First-principles data

Within r²SCAN, a (010)-oriented surface of Cu$_2$KNbSe$_4$ (Ama2, #40) is found to have an ionization energy of 4.57 eV. Within r²SCAN, a (121)-oriented surface of Ga$_3$Mn$_2$ (P4/m, #83) is found to have a surface energy σ of 0.89 J/m². Within r2SCAN+U, a neutral vacant O site in inverse spinel magnesium ferrite (P4$_1$22, #91) is found to have a change in net spin moment caused by a single vacancy of 0.00 μ_B. CoRu3 (P-6m2) was studied in r²SCAN, where its average energy of a set of vacancies equals 2.39 eV.